{"formula": "PtTe2S6", "sg": "C2/m", "xc": "r2SCAN+rVV10", "formation energy per atom [eV per atom]": -0.08}